DFT results

Formula; Symmetry; System; Method; Remark; Result
ZnHgCdSe3; P3m1, trigonal; neutral V_Hg (site 1 of 2), 36-atom cell, from the pure elements; DFT-PBEsol; -; formation energy 1.96 eV
ordered PbS0.2Te0.8; C2/m, monoclinic; -; DFT-r2SCAN; -; "lattice constant a 15.04 Å; lattice constant b 4.543 Å; lattice constant c 11.11 Å"
SnPb; I-4m2; -; DFT-HSE06; -; energy of mixing from Sn and Pb in the I41/amd structure 28.66 meV/atom
Al4Ga3MgCa2; P-4m2, tetragonal; neutral Mg_Ca, 30-atom cell, from the pure elements; optB86b-vdW; doubtful: it includes the strain energy of another functional's geometry; formation energy 1.80 eV
(110) V2Ca2O7 surface; C2/m, monoclinic; 16.7 Å film; MS1; doubtful: it includes the strain energy of another functional's geometry; surface energy 0.54 J/m2
InSb-IV; Cmcm; Ti substituting for In (site 1 of 2), 1 in 12; WC; doubtful: it includes the strain energy of another functional's geometry; substitution energy 0.28 eV
Al2In6P7Sb; R3m, rhombohedral; Pb_In (site 2 of 6), 1 in 18; DFT-HSE06; -; calculated gap between filled and empty levels 0.000 eV
InCu6O8Cl; Fm-3m, cubic; neutral B_i, 32-atom cell; LDA+U; -; density of states within about 0.4 eV of the Fermi level 0.407 states/eV per atom
In4Rh6NbTi; I4/mmm, tetragonal; -; DFT-r2SCAN; -; formation energy -0.56 eV/atom
MnCa2Br6; C2/m, monoclinic; nanosheet, 1 layer; rVV10; -; net magnetic moment 0.56 μB/atom
Ag15In4Bi; P4/mmm; neutral In vacancy (site 2 of 2), 40-atom cell; DFT-PBEsol; -; density of states within about 0.4 eV of the Fermi level 0.310 states/eV per atom
(010) Au2BaGeTe4 surface; I222, orthorhombic; 7.9 Å film; r2SCAN+SOC; doubtful: it includes the strain energy of another functional's geometry; surface energy 0.16 J/m2
MnK6Te4; P63mc, hexagonal; neutral V_Te (7-fold site), 44-atom cell, from the pure elements; DFT-r2SCAN; -; formation energy 4.29 eV
(100) Pd3Rh surface; I4/mmm, tetragonal; 3.9 Å film; DFT-HSE06; -; net magnetic moment 0.74 μB/atom
MoTaHf2Si2; Pmn21, orthorhombic; neutral V_Si (next to 5 Hf, 1 Mo and 3 Ta), 24-atom cell; SCAN+rVV10; -; density of states within about 0.4 eV of the Fermi level 0.447 states/eV per atom
ordered TiTe1.5Se1.5; Pm, monoclinic; -; SCAN+rVV10; doubtful: it includes the strain energy of another functional's geometry; energy of mixing from TiSe3 and TiTe3 in the P21/m structure 4.895 meV/atom
Sc2SbS; R3m, rhombohedral; -; MS1; -; density of states within about 0.4 eV of the Fermi level 0.570 states/eV per atom
Al4Ru5Ta; P-1, triclinic; neutral Al_Ru (next to 6 Al, 6 Ru and 2 Ta), 30-atom cell, from the pure elements; rev-vdW-DF2; doubtful: it includes the strain energy of another functional's geometry; formation energy 0.67 eV
(110) GaFeMn2 surface; Fm-3m, cubic; 8.2 Å film; HSE12; -; "density of states within about 0.2 eV of the Fermi level 0.239 states/eV per atom; spin polarisation near the Fermi level 15.16 %; largest spin moment on one atom 4.061 μB"
NbMg5O6; C2/m, monoclinic; -; DFT-r2SCAN; -; formation energy -2.55 eV/atom
AuNi3C; Pm-3m, cubic; Ga_Au, 1 in 8; DFT-HSE06; doubtful: the run may have ended in a false, metastable or unconverged electronic or spin state; substitution energy -1.91 eV
(001) Pd12W surface; Im-3, cubic; 3.7 Å film; DFT-HSE06; -; calculated band gap 0.00 eV
HfCu2Se3; P-1, triclinic; Cl_Se (next to 3 Cu and 3 Hf), 1 in 12; PET-OMat-S (machine-learned potential); -; substitution energy 0.31 eV
La4AsPTe2; Pmm2, orthorhombic; -; DFT-PBEsol; -; volume 30.1 Å³/atom
InAl4N2P3; R3m; (11-20) surface, 5.5 Å film; r2SCAN+rVV10; -; ionization energy 5.45 eV
(010) TiInTlF6 surface; Cm, monoclinic; 9.1 Å film; DFT-HSE06; -; calculated band gap 4.11 eV
CuAuPtTi; I-4m2, tetragonal; -; EAM (force field); -; "elastic constant C44 64.83 GPa; Poisson's ratio (Hill average) 0.385; longitudinal speed of sound in a polycrystal 4.039 km/s; transverse speed of sound in a polycrystal 1.746 km/s; elastic Debye temperature 237.7 K"
6H-FeBaO3; -; As_Fe (site 2 of 2), 1 in 6; r2SCAN+rVV10; -; "density of states within about 0.4 eV of the Fermi level 0.198 states/eV per atom; spin polarisation near the Fermi level -94.18 %; net spin moment of the cell 17 μB; largest spin moment on one atom 3.844 μB"
(0001) Mo3CsS3 surface; P63/m, hexagonal; 4.4 Å film; HISS+SOC; doubtful: it includes the strain energy of another functional's geometry; surface energy 0.87 J/m2
(0001) Rh3V surface; P63/mmc, hexagonal; 10.7 Å film; OFR2; -; density of states within about 0.2 eV of the Fermi level 1.119 states/eV per atom
Ag5CuAu2; I4/mmm, tetragonal; -; DFT-HSE06; -; "density of states within about 0.4 eV of the Fermi level 0.240 states/eV per atom; energy of mixing from AuCu3 and AuAg3 in the Pm-3m structure 30.68 meV/atom"
V5Sb4; I4/m; Nb substituting for V (12-fold site), 1 in 15; DFT-HSE06; doubtful: it includes the strain energy of another functional's geometry; substitution energy -0.14 eV